ωB97M-V//r2SCAN+rVV10 run on RuCpEt(CO)2 adsorbed on amorphous Al2O3 with 7.2 OH per nm², coverage 0.90 per nm², intact (remark: not checked against measurements; one small patch, and a learned potential made the glass; the surface is metastable, as it has a lower form) finished: ΔE_ads (negative means binding) = -1.03 eV
HSE06-D3//r2SCAN+rVV10 run on EtOH adsorbed on Si(100)-(2×1), with one OH and one H on each dimer, and every OH on the same side of the row, coverage 0.85 per nm², intact (remark: not checked against measurements) finished: ΔE_ads (negative means binding) = -0.80 eV
rev-vdW-DF2 run on CH3CCC(CH3)O* on Al/Ni-terminated NiAl(110) (remark: this method missed its lab check) finished: binding energy to the surface (negative if bound) = -2.66 eV, formation energy w.r.t. CH4(g) + H2O(g) + H2(g) = 4.80 eV
HSE06-D3//r2SCAN+rVV10 run on Pt(MeCp)Me3 adsorbed on amorphous HfO2 with 6.7 OH per nm², coverage 0.84 per nm², intact (remark: not checked against measurements; one small patch, and a learned potential made the glass) finished: ΔE_ads (negative means binding) = -1.33 eV
RPBE-D3//r2SCAN+rVV10 run on HCl adsorbed on α-cristobalite SiO2(101) with 4.9 Cl per nm², coverage 0.61 per nm², intact (remark: not checked against measurements) finished: ΔE_ads (negative means binding) = -0.14 eV
vdW-DF2 run on N2 on unpassivated, bare Ru(0001), coverage 0.99 per nm², intact (remark: the same calculation in r2SCAN+rVV10 missed its lab check) finished: ΔE_ads (negative means binding) = -0.47 eV
HSE06-D3//r2SCAN+rVV10 run on AlMe2(OiPr) adsorbed on bare bixbyite Y2O3(111), coverage 0.52 per nm², intact (remark: not checked against measurements; counts from the monomer, though the vapour can be largely dimers) finished: ΔE_ads (negative means binding) = -4.00 eV
RPBE//rev-vdW-DF2 run on adsorbed cyclo[CH2CH2CH2CH2CHCH] on the Al-terminated Al3Ti(110) surface (remark: the same calculation in rev-vdW-DF2 missed its lab check) finished: binding energy to the surface (negative if bound) = 0.16 eV, energy of formation from CH4(g) and H2(g) = 6.18 eV